DFT results

When Ge1 Sb1 Zr1 [P4/nmm] is calculated with HISS, the electronic DOS in a window of about ±0.2 eV centered on the Fermi energy is 0.273 states/eV per atom.
We ran HSE06 on B11 TiAu [P4/nmm] (+2.25% shear strain between [110] and [001]) and found that its electronic DOS in a window of about ±0.2 eV centered on the Fermi energy is 0.387 states/eV per atom, its Fermi velocity averaged over the Fermi surface is 5.579 10⁵ m/s, its strain-induced change in total energy is 2.549 meV atom⁻¹ and its shearing stress (τ) is 2.264 GPa.
When Ge1 Nb1 Ru2 [Fm$\bar{3}$m] (on the lattice of HfRu2Ge) is calculated with r²SCAN+SOC, the electronic DOS in a window of about ±0.2 eV centered on the Fermi energy is 1.479 states/eV per atom and the Fermi velocity averaged over the Fermi surface is 1.722 10⁵ m/s.
We ran HSE06 on Ca1 Cu4 P2 [R$\bar{3}$m] (+1% biaxial strain in the (0001) plane, other dimensions held) and found that its electronic DOS in a window of about ±0.2 eV centered on the Fermi energy is 0.093 states/eV per atom, its strain-induced change in total energy is 2.459 meV atom⁻¹ and its mean in-plane stress (negative in compression) is 2.507 GPa.
We ran r²SCAN on MoCoRh5Al [Pmmm] and found that its electronic DOS in a window of about ±0.2 eV centered on the Fermi energy is 0.636 states/eV per atom.
When Mo2 O6 Ti1 V1 [R3] (+3.6% biaxial strain in the (0001) plane) is calculated with r²SCAN (remark: doubtful: the cells may be in different spin or electronic states, so their differences needn't come from the stated change), the electronic DOS in a window of about ±0.2 eV centered on the Fermi energy is 0.429 states/eV per atom, the maximum spin magnetic moment on a single atom is 1.506 μB, the strain-induced change in total energy is 54.91 meV atom⁻¹ and the mean in-plane stress (negative in compression) is 3.637 GPa.
When Hf2 Te1 [I4/mmm] (on the lattice of Ti2Te) is calculated with LDA, the electronic DOS in a window of about ±0.2 eV centered on the Fermi energy is 0.655 states/eV per atom and the Fermi velocity averaged over the Fermi surface is 5.412 10⁵ m/s.
When Ca1 Ge1 [Cmcm] (+3% biaxial strain in the (001) plane) is calculated with WC, the electronic DOS in a window of about ±0.2 eV centered on the Fermi energy is 0.462 states/eV per atom.
We ran BEEF-vdW on C1 Hf2 Mo2 N2 [Imm2] and found that its electronic DOS in a window of about ±0.2 eV centered on the Fermi energy is 0.487 states/eV per atom.
When Pt1 S3 Se1 V1 [P3m1] is calculated with rVV10+SOC, the electronic DOS in a window of about ±0.2 eV centered on the Fermi energy is 0.331 states/eV per atom, the maximum spin magnetic moment on a single atom is 1.167 μB and the largest orbital moment magnitude on any atom is 0.019 μB.
When ScZr4Zn [Cmmm] is calculated with HSE12s, the electronic DOS in a window of about ±0.2 eV centered on the Fermi energy is 0.878 states/eV per atom.
When Ag1 Al2 Cu1 [Cmme] (on the lattice of IrCuAl2) is calculated with r²SCAN+SOC, the electronic DOS in a window of about ±0.2 eV centered on the Fermi energy is 0.293 states/eV per atom.
When Ga1 In1 Y2 [Amm2] is calculated with PBEsol, the electronic DOS in a window of about ±0.2 eV centered on the Fermi energy is 0.869 states/eV per atom, the Voigt–Reuss–Hill shear modulus is 37.18 GPa, the Young's modulus (Voigt–Reuss–Hill average) is 94.37 GPa, the orientationally averaged unscreened plasma frequency is 3.303 eV, the ρ × λ (directional average) is 16.59 10⁻¹⁶ Ω m² and the ν$_H$ is 0.269.
When Ga1 Zr3 [Pm$\bar{3}$n] (on the lattice of Ti3Ga) is calculated with MS-B86bl, the electronic DOS in a window of about ±0.2 eV centered on the Fermi energy is 0.994 states/eV per atom.
We ran vdW-DF2 on Al1 Cu2 Ti1 [Fm$\bar{3}$m] and found that its electronic DOS in a window of about ±0.2 eV centered on the Fermi energy is 0.485 states/eV per atom and its Fermi velocity averaged over the Fermi surface is 4.412 10⁵ m/s.
When CaLaInSn [F-43m] is calculated with r²SCAN, the electronic DOS in a window of about ±0.2 eV centered on the Fermi energy is 0.559 states/eV per atom, the Fermi velocity averaged over the Fermi surface is 6.620 10⁵ m/s, the orientationally averaged unscreened plasma frequency is 4.833 eV and the ρ × λ (directional average) is 14.78 10⁻¹⁶ Ω m².
We ran MS1 on Cu3 Ta1 Ti2 [P2/m] and found that its electronic DOS in a window of about ±0.2 eV centered on the Fermi energy is 0.956 states/eV per atom.
When Fe1 V2 [P$\bar{3}$m1] is calculated with r²SCAN-L, the electronic DOS in a window of about ±0.2 eV centered on the Fermi energy is 0.532 states/eV per atom.
When Ga1 Pd1 [Pm$\bar{3}$m] is calculated with r²SCAN+rVV10, the electronic DOS in a window of about ±0.2 eV centered on the Fermi energy is 0.332 states/eV per atom and the Fermi velocity averaged over the Fermi surface is 9.130 10⁵ m/s.
When Hf2 Rh1 Zr3 [R$\bar{3}$m] (on the lattice of Hf2Ti3Rh) is calculated with HSE06, the electronic DOS in a window of about ±0.2 eV centered on the Fermi energy is 0.747 states/eV per atom.
We ran r²SCAN on Al3 Rh2 Ti1 [P4/mmm] (-0.75% biaxial strain in the (001) plane) and found that its electronic DOS in a window of about ±0.2 eV centered on the Fermi energy is 0.392 states/eV per atom, its strain-induced change in total energy is 1.159 meV atom⁻¹ and its mean in-plane stress (negative in compression) is -1.534 GPa.
We ran LDA on 1T-TaS2 [P-3m1] (+2.4% uniaxial strain along [11-20]) and found that its electronic DOS in a window of about ±0.2 eV centered on the Fermi energy is 0.553 states/eV per atom and its Fermi velocity averaged over the Fermi surface is 4.927 10⁵ m/s.
We ran r²SCAN+SOC on Lu2S [P63mc] and found that its electronic DOS in a window of about ±0.2 eV centered on the Fermi energy is 0.796 states/eV per atom.
When Nb2Si [I4/mcm] is calculated with MS2, the electronic DOS in a window of about ±0.2 eV centered on the Fermi energy is 0.661 states/eV per atom.